## La3Rh2Ga4 (C2/m)
r2SCAN results
interband ε2 (0.5 eV): 58
interband ε2 (0.75 eV): 49
interband ε2 (1 eV): 39
interband ε2 (1.25 eV): 30
interband ε2 (1.5 eV): 28
interband ε2 (2 eV): 17

## LaNi3Al2 (P6/mmm)
r2SCAN results
states at the Fermi level per eV per atom of its element (La 5d): 0.70
states at the Fermi level per eV per atom of its element (La 4f): 0.060
states at the Fermi level per eV per atom of its element (Ni 3d): 0.43
states at the Fermi level per eV per atom of its element (Al 3p): 0.27

## La2NiN3 (Immm)
r2SCAN results
mean Bader charge (La): 1.84 e
mean Bader charge (Ni): 0.73 e
mean Bader charge (N): -1.47 e

## CaCrAs2 (R-3m)
r2SCAN results
mean Bader charge (Ca): 1.40 e
mean Bader charge (Cr): 1.00 e
mean Bader charge (As): -1.20 e

## HfRu2RhB (P4/mmm)
r2SCAN results
mean Bader charge (Hf): 1.83 e
mean Bader charge (Ru): -0.50 e
mean Bader charge (Rh): -0.67 e
mean Bader charge (B): -0.16 e

## Pd6Zn5Sb (Cmmm)
r2SCAN results
mean Bader charge (Pd): -0.45 e
mean Bader charge (Zn): 0.48 e
mean Bader charge (Sb): 0.31 e

## BaVF5 (P2_12_12_1)
r2SCAN+U results
largest spin moment within a sphere: 1.50 μB
mean spin splitting in the top 1 eV of filled states: 0.002 eV
mean spin splitting in the bottom 1 eV of empty states: 0.001 eV
best other order less best altermagnet: 0.1 meV per magnetic atom

## K3AcBi2S6 (C2/m)
HSE06 results
calculated least direct gap: 3.09 eV
calculated band gap with spin-orbit coupling: 2.39 eV
calculated least direct gap with spin-orbit coupling: 2.39 eV

## NaTaTeO6 (P-31c)
r2SCAN results
hole mass (in the ab plane): 4.9 m_e
hole mass (along c): 13 m_e

## AgInF4 (Cmmm)
r2SCAN shifted to the HSE06 gap results
refractive index at long wavelengths: 1.55
electronic permittivity: 2.40
refractive index at 589 nm: 1.57
birefringence at long wavelengths: 0.044
birefringence at 589 nm: 0.048
Abbe number: 31

## CsLiTiS3 (Cmcm)
r2SCAN results
field gradient Vzz (Cs): 9.02 ×10²¹ V/m²
field gradient's asymmetry (Cs): 0.18
quadrupole coupling size (Cs): 0.748 MHz
highest NQR line (Cs): 0.160 MHz
field gradient Vzz (Li): 0.048 ×10²¹ V/m²
field gradient's asymmetry (Li): 0.30

## BaAgSbSe3 (P2_1/m)
r2SCAN+rVV10 shifted to the HSE06 gap results
refractive index at 589 nm (at 19° from a): 3.58
refractive index at 589 nm (at 35° from c): 3.69
refractive index at 589 nm (along b): 4.04

## KYbP2O7 (P2_1/c)
r2SCAN results
energy above hull: 0.0 meV/atom
cohesive energy: 5.48 eV/atom
density: 3.82 g/cm³
formation energy with spin-orbit coupling: -2.810 eV/atom

## MgZn2F6 (P4_2/mnm)
r2SCAN shifted to the HSE06 gap results
onset of direct absorption at 1 per μm: 7.94 eV
calculated onset above band gap: 0.97 eV
onset of direct absorption at 10 per μm: 8.72 eV
direct absorption at 589 nm: 0.00 per μm
efficiency of an ideal solar cell 0.5 μm thick by direct absorption: 0.0 %

## NaSrGaP2 (C2/m)
r2SCAN+rVV10 results
electron mass (along b): 0.13 m_e
electron mass (at 14° from the normal to the bc plane): 0.24 m_e
electron mass (at 14° from c): 0.25 m_e

## Tl2CdCoF6 (P2/m)
r2SCAN+U shifted to the HSE06 gap results
onset of direct absorption at 1 per μm: 4.80 eV
calculated onset above band gap: 1.07 eV
onset of direct absorption at 10 per μm: 5.42 eV
direct absorption at 589 nm: 0.00 per μm
efficiency of an ideal solar cell 0.5 μm thick by direct absorption: 0.0 %

## hexagonal CsCuCl3 (P6_122)
r2SCAN+U+rVV10 results
Curie Weiss temperature: 13 K
measured: Curie-Weiss temperature = 3 K (single crystal)

## SrRhGa6 (P4/mmm)
r2SCAN results
mean Bader charge (Sr): 1.35 e
mean Bader charge (Rh): -1.04 e
mean Bader charge (Ga): -0.05 e

## Ba2IrPd3Sb4 (P-4m2), Mössbauer signal from 121Sb nuclei
r2SCAN results
mean isomer shift against InSb: 0.33 mm/s

## Y2Pd2In (P4/mbm)
r2SCAN results
interband ε2 (3 eV): 11
interband ε2 (5 eV): 5.3

## La3RhC4 (C2/m)
r2SCAN results
permittivity at 633 nm (ε1): -2.6
permittivity at 633 nm (ε2): 9.1

## Sc3MnZn2 (P4/mmm)
r2SCAN results
quadrupole coupling size (Zn): 1.01 MHz
highest NQR line (Zn): 0.304 MHz

## SrP2O6 (C2/c)
r2SCAN + spin-orbit coupling results
valence spin splitting: 0.00 meV
valence spin splitting coefficient α: 0.00 eV Å
conduction spin splitting: 0.00 meV
conduction spin splitting coefficient α: 0.00 eV Å

## SrFe3Cl12 (R3c)
r2SCAN+U+rVV10 results
mean Bader basin volume (Sr): 17.9 Å³
mean Bader basin volume (Fe): 11.1 Å³
mean Bader basin volume (Cl): 32.4 Å³

## La2NiO4 (Cmce)
r2SCAN+U results
field gradient Vzz (La): -14.8 ×10²¹ V/m²
field gradient's asymmetry (La): 0.17
quadrupole coupling size (La): 73.8 MHz
highest NQR line (La): 15.8 MHz
field gradient Vzz (Ni): 10.2 ×10²¹ V/m²
field gradient's asymmetry (Ni): 0.02

## RbCaZnBr5 (C2/c)
r2SCAN+rVV10 results
distance to the next valence band: 0.02 eV

## K3Rh2O6 (R-3)
r2SCAN results
volume: 16.0 Å³/atom

## BaMgZn2Br8 (P-3)
HSE06 results
calculated band gap: 4.86 eV

## Sc2PaMoO8 (Cmmm)
r2SCAN results
nearest neighbours (Mo–O): 1.90 Å
nearest neighbours (Sc–O): 2.09 Å
nearest neighbours (Pa–O): 2.10 Å

## RaGdSi4N7 (P63mc)
r2SCAN results
magnetisation: 0.51 T

## Ba4GaSn (P-1), Mössbauer signal from 119Sn nuclei
r2SCAN results
mean isomer shift against CaSnO3 or SnO2: 1.95 mm/s

## Ti2Pd2GaAl (P-6m2)
r2SCAN results
nearest neighbours (Pd–Al): 2.54 Å
nearest neighbours (Pd–Ga): 2.54 Å
nearest neighbours (Ti–Ti): 2.66 Å